Computed values

Calculations on a Ga atom (neighbours O at 1.86, 1.88 and 1.92 Å; H at 1.54 Å; nearest metal Ga at 3.16 Å; 1.54 Å from the defect) at an O vacancy holding one H (charge -1; as H on metal; the missing O was bonded to 1 In and 2 Ga; nearest metals Ga at 1.7 Å, In at 1.9 Å, Ga at 2.1 Å, Ga at 3.1 Å and Ga at 3.6 Å) in amorphous oxide of In and Ga in the atomic ratio 1:5 with r²SCAN (remark: such values missed their lab check; a learned potential made the glass; metals trap two of the electrons, and in HSE06 such forms are almost never as stable as charge +1) yield a C_Q (e²qQ/h) of ⁷¹Ga of -23.3 MHz and an asymmetry parameter η of the electric field gradient tensor of 0.52.